Computed values

At the r2SCAN level, Al-site Cd (CdAl) in Sc<sub>2</sub>RuAl<sub>3</sub> (P6<sub>3</sub>/mmc, hexagonal) (5.56% Cd) shows a lattice constant a of 5.283 Å, a lattice constant c of 8.575 Å, a mean distance from the doped site to its 6 nearest neighbours of 2.707 Å and a change in volume per atom of 0.807 %. According to PBEsol, Fe<sub>2</sub>Pt<sub>5</sub>Pd<sub>5</sub> (C2/m, monoclinic) has a density of states within about 0.4 eV of the Fermi level of 0.984 states/eV per atom, a spin polarisation near the Fermi level of -10.13 % and a largest spin moment on one atom of 3.239 μB.